DFT results

orthorhombic V3Sc4SiO16 (#21) by r²SCAN+U -> shear modulus of elasticity 49 GPa, E-modulus 134 GPa